Simulation summary

NaLi3F4 [Pm-3m] was studied in LDA (remark: doubtful: it includes the strain energy of another functional's geometry), where its energy relative to the composition-weighted average of LiF and NaF in their Fm-3m forms equals 76.31 meV/atom.
Within PBEsol, Na5Li3F8 [I4/mmm] (remark: doubtful: the cell and its end members may not have kept one structure) is found to have an energy relative to the composition-weighted average of LiF and NaF in their Fm-3m forms of 61.87 meV/atom.
Within PBEsol, Na3LiF4 [Pm-3m] (remark: doubtful: the cell and its end members may not have kept one structure) is found to have an energy relative to the composition-weighted average of LiF and NaF in their Fm-3m forms of 50.99 meV/atom.